| crystal | space group | case | functional | remark | Zr 3d initial-state CLS (binding-energy scale, perfect-crystal reference) of one atom at a distance of 3.1 Å from the defect centre [eV] | Zr 3d initial-state CLS (binding-energy scale, perfect-crystal reference) of one atom at a distance of 4.0 Å from the defect centre [eV] | Zr 3d initial-state CLS (binding-energy scale, perfect-crystal reference) of one atom at a distance of 5.4 Å from the defect centre [eV] |
|---|---|---|---|---|---|---|---|
| monoclinic ZrO2 | P21/c | Al on Zr's site next to Si on Zr's site, charge -1 | r2SCAN | such values missed their lab check, which had only other elements | 0.04 | -0.29 | -0.39 |